Calculated properties

compound; symmetry; system; method; remark; result
clean GaP(110); -; neutral Mg atom on Ga's site, 1.25 nm² cell; rev-vdW-DF2//r2SCAN+rVV10; r2SCAN+rVV10 missed its lab check; "segregation energy from the sixth atomic layer to the top atomic layer (negative if favourable) -0.23 eV; segregation energy from the sixth atomic layer to the second atomic layer (negative if favourable) -0.19 eV; segregation energy from the sixth atomic layer to the third atomic layer (negative if favourable) -0.03 eV; segregation energy from the sixth atomic layer to the fourth atomic layer (negative if favourable) -0.01 eV"
a-In–Ga–Zn–O with cation ratio In:Ga:Zn = 2:1:2; -; "Ga atom (bonded to 5 O; 3.90 Å from the defect) at an O vacancy holding two H (charge +2; as one H on metal and a hydroxyl; the missing O was bonded to 2 In and 1 Zn; nearest metals In at 1.8 Å, Zn at 2.5 Å, Zn at 2.7 Å, In at 2.8 Å and Zn at 3.2 Å)"; r²SCAN; "not checked against measurements; a learned potential made the glass; the structure isn't a minimum in HSE06; includes a lasting rearrangement of the glass; without the cell's charged background, about 0.2 eV higher per unit of positive charge; with the core hole its sign may differ"; "initial-state Ga 1s binding-energy shift (relative to its element's mean in the defect-free film) -0.37 eV; initial-state Ga 1s binding-energy shift (relative to the same atom without the defect) -0.22 eV"
ScAl; Pm-3m; Sb migration by the vacancy mechanism, on Al's site, paired with a vacancy of Al; PBEsol on r2SCAN geometries; not checked against measurements; solute-vacancy binding energy (positive if they attract) 0.36 eV
dangling bond of Si3≡Si• type near the Si(001)/Al₂O₃ interface; -; 0.5 Å into the Si from interface 2, the lower (001) face of Si against Al2O3, total charge 0, reaction: Si-F + H2O → Si-OH + HF; HSE06 + transition-state theory with a kT/h prefactor; "one path at one site in one model; an end point may not be fully relaxed; more than one step, with one saddle converged; not checked against measurements"; "log10 of the zero-point-corrected forward rate per second (at 125 °C) -4.3; log10 of the zero-point-corrected forward rate per second (at 400 °C) 3.0"
HfZrO4; Pc; N on O's site next to Y on Zr's site, polar orthorhombic phase, Hf and Zr in alternate (001) planes, charge +3, spin 1/2, on the O site with 1 Hf and 2 Zr at a mean 2.11 Å, about C1 symmetry, nucleus: O with 2 Hf at 2.13 to 2.23 Å and 2 Zr at 2.15 to 2.36 Å, 2.54 Å from the atom with the most spin; HSE; -; "isotropic ¹⁷O hyperfine coupling a -5.27 MHz; axial ¹⁷O hyperfine coupling b (A∥ = a + 2b) -3.15 MHz; quadrupole coupling eQVzz/h of ¹⁷O -1.22 MHz; field-gradient asymmetry η 0.19; net spin on the atom (in its Voronoi cell) 0.017 electrons; net s spin on the atom (in its PAW sphere) 0.001 electrons"
surface step TiCl₄* + SiH₃* → TiCl₃* + SiH₃Cl* on the Si/Ti-terminated (0001) face of Ti₅Si₃; -; -; harmonic transition-state theory on RPBE//rev-vdW-DF2; "the program warned about an electronic state; a much lower path may exist; only an estimate, as no saddle converged; further bonds break past the saddle"; "log10 of the forward rate constant in s⁻¹ (200 °C, per site at unit coverages) -17.7; log10 of the forward rate constant in s⁻¹ (300 °C, per site at unit coverages) -12.2; log10 of the forward rate constant in s⁻¹ (400 °C, per site at unit coverages) -8.3; log10 of the backward rate constant in s⁻¹ (300 °C, per site at unit coverages) -18.0"
α-cristobalite SiO2(101) with 4.9 single silanols per nm²; -; "reaction O-Zr(MeCp)2(OMe)* + O3 → O-Zr(MeCp)(OMe)(MeCpO3)* (oxidant's insertion; following O-H* + Zr(MeCp)2Me(OMe) → O-Zr(MeCp)2(OMe)* + CH4; the grafted Zr is bonded to one O of the surface), 1.63 nm² cell"; transition-state theory on rev-vdW-DF2//r2SCAN+rVV10; "not checked against measurements; one determinant describes ozone poorly; this method's largest rise lies between other states"; log10 of the rate of crossing the barrier in s⁻¹ (from the gas at 1 Torr, per free site, 400 °C) 4.7
an N vacancy near the interface of SiO2 on the polar faces of Al0.25Ga0.75N; -; 3.9 Å into the Al0.25Ga0.75N from interface 1, the metal face, (0001), of Al0.25Ga0.75N against SiO2, total charge +2, reaction: H in the N vacancy → the vacancy + H on a nearby anion; r²SCAN; "one path at one site in one model; the products have a lower arrangement; not checked against measurements"; "reverse barrier 0.86 eV; reaction energy (final less initial state) 1.21 eV"
SiH₃N(CH₃)₂* dissociation into SiH₂N(CH₃)₂* and H* on Si-terminated C54 TiSi₂(111) with 8.8 Si adatoms per nm²; -; slab cell with a surface area of 1.36 nm²; RPBE//rev-vdW-DF2; -; "reverse activation barrier from the separately adsorbed products 1.33 eV; energy of the transition state relative to the gas-phase reactant 0.88 eV"
Ga-substituted perovskite SrZrO₃ (1 Ga_Zr + 1 H_i per 8 f.u.); -; stress-free P1 cell, most stable ordering found, pseudocubic frame with a ≤ b ≤ c; LDA; "not checked against measurements; the cell is polar, so this may be a frozen ferroelectric's response; includes local shifts around the defects"; ionic polarization from formal charges 1.6 μC/cm²
Ge; -; Au_Ge defect, at the measured lattice, charge 0, spin 1/2, about Cs symmetry, nucleus: Ge with 4 Ge at 2.44 to 2.45 Å, 4.0 Å from the atom with the most spin, mean of 2 alike; HSE; sensitive to the k-mesh; "net spin on the atom (in its Voronoi cell) 0.017 electrons; net s spin on the atom (in its PAW sphere) 0.002 electrons; net p spin on the atom (in its PAW sphere) 0.009 electrons"
wurtzite ZnO; P63mc; Cr on Zn's site, charge +2, 2 unpaired electrons, no free-carrier scattering, 1e20 defects/cm³, averaged over directions; r2SCAN + T-matrix and Boltzmann transport; "this method missed its lab check on dopants that give free carriers; the defect's scattering is probably a little low; leaves out scattering by the defect's spin or reorientation"; "lattice thermal conductivity at 200 K 56.1 W/(m K); lattice thermal conductivity at 400 K 26.8 W/(m K); lattice thermal conductivity at 600 K 17.1 W/(m K)"
amorphous Ga-Zn oxide (Ga:Zn = 1:5); -; "Zn atom (bonded to 4 O; 3.58 Å from the defect) at interstitial H (charge -1; as a hydroxyl; nearest metals Zn at 2.5 Å, Zn at 2.5 Å, Zn at 2.8 Å, Zn at 2.9 Å and Ga at 3.0 Å)"; HSE06 on r2SCAN geometries; "such values missed their lab check; a learned potential made the glass; metals trap two of the electrons, and in HSE06 such forms are almost never as stable as charge +1; includes a lasting rearrangement of the glass; the sign means little, as η is near 1"; quadrupole coupling C_Q of ⁶⁷Zn -15.0 MHz
Ga1 P1; -; Cd_Ga–Si_Ga complex, charge 0, atom: Si with 4 P at 2.24 to 2.29 Å, part of the defect; HSE06 ΔSCF on r2SCAN geometries; "such values missed their lab check; one k-point can split like atoms by about 0.3 eV; the frozen core may make Si's shifts 10 to 20% too large"; core-level Si 2p binding-energy shift (relative to Si on Ga's site at charge +1) -0.35 eV
a-In–Ga–Zn–O with cation ratio In:Ga:Zn = 1:1:2; -; "O atom (bonded to 2 Ga and 1 Zn; 3.39 Å from the defect) at an O vacancy holding one H (charge +1; as H on metal; the missing O was bonded to 2 Ga and 1 Zn; nearest metals Ga at 1.8 Å, Zn at 2.2 Å, Ga at 2.9 Å, Zn at 3.1 Å and Zn at 3.2 Å)"; r²SCAN; "such values missed their lab check; a learned potential made the glass; includes a lasting rearrangement of the glass"; "quadrupole coupling C_Q of ¹⁷O 4.80 MHz; field-gradient asymmetry η 0.57"
aqueous-phase scission of the yttrium–oxygen bond in YCl₂(H₂O)-OY(OH)₂(H₂O) (a molecular model for Y₂O₃) by the OH⁻ ion; -; 1 M etchant, +3 explicit H2O, hydrolytic cleavage; LC-ωPBE-D3(BJ)/SMD//B3LYP-D4; "this method missed its lab check; includes the metal's uptake of water; the metal may hold too few waters; forms with a further bridge, which can be much lower, were left out"; "Gibbs energy of the reactant complex relative to the separated reactants (25 °C) -106.3 kJ/mol; Gibbs energy of the transition state relative to the separated reactants (Y-O breaks, 25 °C) -55.7 kJ/mol; Gibbs energy of the product complex relative to the separated reactants (25 °C) -81.6 kJ/mol"
monoclinic ZrO2; P21/c; Y on Zr's site next to a vacancy of O, charge 0, spin 1/2, on the O site with 3 Zr at a mean 2.09 Å, about C1 symmetry, nucleus: Zr with 6 O at 2.05 to 2.27 Å, 3.49 Å from the atom with the most spin; r2SCAN on HSE06 geometries; -; net spin on the atom (in its Voronoi cell) 0.224 electrons
BN; F-43m; vacancy of B, net spin 1 μB at charge -2 and 0 μB at charge -3; r²SCAN; such energies were too low in their lab check; "vertical emission energy if radiative (electron capture at charge -2) 1.50 eV; vertical photoionization energy (electron release from charge -3) 2.32 eV; vertical emission energy if radiative (hole capture at charge -3) 2.67 eV; vertical photoionization energy (hole release from charge -2) 3.50 eV"
adsorbate-free GaAs(110); -; "reaction AsH2C(CH3)3(g) → AsHC(CH3)3* + H* (dissociative adsorption; AsHC(CH3)3 goes to the Ga atom and H to the As atom) at two top atoms that face each other across a trough (bare Ga and bare As), in-plane supercell area 1.35 nm²"; HSE06-D3(BJ)//r2SCAN+rVV10; r2SCAN+rVV10 missed its lab check on barriers; "activation barrier (from the adsorbed state) 0.62 eV; transition-state energy (relative to the separated reactants) -0.64 eV; reverse barrier 0.10 eV"
MoOI₂* on tetragonal MoSi₂(110) (Mo/Si termination); -; -; RPBE//rev-vdW-DF2; the same calculation in rev-vdW-DF2 missed its lab check; "adsorption energy (negative if bound) -3.31 eV; formation energy (against Mo(s), HI(g), H2O(g) and H2(g)) -2.88 eV"
zinc blende ZnS; -; Y_Zn defect, using elemental reference phases for the atomic chemical potentials; r2SCAN with HSE06 band edges; not checked against measurements; "formation energy with Fermi level in mid gap -1.85 eV; most stable charge with Fermi level in mid gap 1 e"
Ta(110) clean surface; -; reaction SiH4 → SiH3* + H* (dissociative adsorption), in-plane supercell area 1.23 nm²; RPBE//r2SCAN+rVV10; "not checked against measurements; other bonds change too"; reaction energy (from the separated reactants to the product) -3.07 eV
TiN(111) terminated by a full NH layer at the next N lattice sites; -; "reaction N-H* + Si2Cl6 → N-Si(SiCl3)Cl2* + HCl (first ligand exchange; SiCl3 = trichlorosilyl), in-plane supercell area 0.93 nm²"; rev-vdW-DF2//r2SCAN+rVV10; "r2SCAN+rVV10 missed its lab check on barriers; a lower path may exist"; "activation barrier (from the adsorbed state) 1.31 eV; transition-state energy (relative to the separated reactants) 0.86 eV; reverse barrier (from an intermediate) 0.89 eV; overall barrier (largest rise from any state to a later one, desorption included) 1.31 eV"
the reaction Al(N(CH3)3)* → Al* + N(CH3)3* on Pt(111); -; -; optB88-vdW//rev-vdW-DF2; the same calculation in rev-vdW-DF2 missed its lab check; activation barrier from the adsorbed reactant 1.43 eV
a-In–Ga–Zn–O with cation ratio In:Ga:Zn = 3:1:1; -; "O atom (bonded to 1 In and 2 Ga; 3.77 Å from the defect) at interstitial H (charge -1; as a hydroxyl; nearest metals Ga at 2.5 Å, In at 2.6 Å, In at 2.7 Å, Zn at 2.8 Å and In at 2.8 Å)"; LAK on r2SCAN geometries; "such values missed their lab check; a learned potential made the glass; it may ionize in a larger cell; metals trap two of the electrons, and in HSE06 such forms are almost never as stable as charge +1"; quadrupole coupling C_Q of ¹⁷O 3.65 MHz
clean β-Ga₂O₃(010) surface; -; "surface Ga atom (bonded to 3 O, and to N of the adsorbate; level with the adsorbate-free surface's top heavy atom) beside reacted SiH3(NiPr2) (split into C6H16NSi (on Ga and O) and H (on Ga)), at a coverage of 0.73/nm²"; r2SCAN on r2SCAN+rVV10 geometries; "the surface is metastable, as it has a lower form; other products may be lower"; "Bader charge of Ga (ground state) 1.81 e; Bader charge of Ga (with the core hole, counting its charge) 2.14 e"
amorphous Ga-Zn oxide (Ga:Zn = 1:1); -; "Zn atom (neighbours O at 1.90, 1.97 and 2.05 Å; H at 1.65 Å; nearest metal Zn at 2.99 Å; 1.65 Å from the defect) at interstitial H (charge -1; as H on metal; nearest metals Zn at 1.6 Å, Zn at 1.8 Å, Ga at 2.8 Å, Zn at 2.9 Å and Zn at 2.9 Å)"; r2SCAN ΔSCF; "not checked against measurements; a learned potential made the glass; usually not the lowest form at this charge; without the cell's charged background, about 0.2 eV higher per unit of positive charge"; core-level Zn 2p binding-energy shift (relative to its element's mean in the defect-free film) -0.45 eV
K-doped monoclinic HfO₂ (P21/c) with K on 6.25% of cation sites and charge-compensating vacancies on 4.69% of O sites; -; stress-free, Hf₃₀K₂O₆₁ SQS supercell, one configuration; GGA-PBEsol; not checked against measurements; "shortest edge of the pseudocubic cell 5.098 Å; middle edge of the pseudocubic cell 5.196 Å; longest edge of the pseudocubic cell 5.297 Å"
near-interface V_P-H defect in a pseudomorphic In₀.₅Ga₀.₅As/InP(001) heterostructure; -; within InP, 2.3 Å from interface no. 1; HSE; "one site in one model; one charge is only metastable; this method missed its lab check"; "transition level above valence band of In0.5Ga0.5As (+2/+1) 0.52 eV; transition level above valence band of In0.5Ga0.5As (0/-1) 1.00 eV; transition level above valence band of In0.5Ga0.5As (0/-2) 0.97 eV; transition level above valence band of In0.5Ga0.5As (-1/-2) 0.94 eV"
Mo; Im-3m; ordered alloy with Ir on 1 of 16 Mo sites, neutral Mo15Ir cell of symmetry Pm-3m, in tension along [100], other stresses relaxed; RPBE; "not checked against measurements; earlier instabilities weren't tested"; "ideal tensile strength (first peak of the true stress) 21.4 GPa; engineering tensile strain at the peak stress 11.2 %; change in the ideal tensile strength from the pure host's -22.0 %"
cubic C1 Si1; No. 216; B on C's site at the Si core of the 90° Shockley partial, Burgers vector 1/6⟨112⟩, line along ⟨110⟩, glide plane (111), core structure: glide set, with the double-period reconstruction, one defect per 12.3 Å of line; dielectric-dependent r2SCAN hybrid on r2SCAN geometries; the same calculation in r2SCAN missed its lab check in Si; binding energy to the dislocation (positive if they attract, Fermi level at mid-gap, charge +1 at the core and -1 in the bulk) 1.67 eV
amorphous InZnO_x (In/Zn = 2/1); -; "O atom (bonded to 3 In and 1 Zn; to 4 In without the defect; 3.25 Å from the defect) at an O vacancy (charge 0; the missing O was bonded to 3 In; nearest metals In at 1.9 Å, In at 2.0 Å, In at 2.5 Å, Zn at 3.0 Å and Zn at 3.1 Å)"; r²SCAN; "such values missed their lab check; a learned potential made the glass"; "quadrupole coupling C_Q of ¹⁷O 2.65 MHz; field-gradient asymmetry η 0.51"